Computed values

GeSi₃TaTi (space group C222)
functional: PET-OMat-S (machine-learned potential)
E_f: -0.46 eV per atom

CGePbSn (space group P3m1)
functional: r2SCAN
remark: doubtful: it includes the strain energy of another functional's geometry
E_f: 0.75 eV per atom

C₃HfNTi₃ (space group R3m)
functional: PBEsol
E_f: -1.20 eV per atom

cobalt monosilicide (CoSi) (space group P6₃/mmc)
functional: PET-OMat-S (machine-learned potential)
E_f: -0.37 eV per atom
lab value: CoSi (P213): formation enthalpy -100.4 kJ/mol (298 K)